DFT results

* FeB-type titanium monosilicide, (0 0 1) slab, 5.0 Å film: DFT (PBE) electron work function 4.30 eV